LaNiAl6 (space group P4/mmm, #123), ion: Al, by: vacancy, directions: 1; r2SCAN (on a learned potential's structures, which DFT didn't relax again where its forces were small, with any size correction from that potential's own relaxations); migration energy for vacancy-mediated Al diffusion along the most favorable pathway: 0.82 eV